Computed values

ZrTiCo2Ge2 (zirconium titanium cobalt germanide) [#31] was studied in r2SCAN meta-GGA, where its mean bond length at the Ti site for 16-fold coordination equals 2.976 Å.